According to HSE06, Zr6CrY17O36 (space group P1) has a calculated electronic band gap of 1.36 eV.

At the HSE06 level, Ni2CuO4 (space group I41/amd) shows a calculated electronic band gap of 1.48 eV.

At the HSE06 level, Mg3TeSe2 (space group Cc) shows a calculated electronic band gap of 3.25 eV.

At the HSE06 level, TlAlTe2 (space group I4/mcm) shows a calculated electronic band gap of 1.09 eV.

According to HSE06, ordered In0.5Ga0.5O (space group R32) has a calculated electronic band gap of 1.41 eV.

According to HSE06, Zn3Li3Ge6O16 (space group P21) has a calculated electronic band gap of 0.00 eV.

According to HSE06, W8RuAl15O48 (space group P312) has a calculated electronic band gap of 1.98 eV.

According to HSE06, CdLaPO (space group R-3m) has a calculated electronic band gap of 2.09 eV.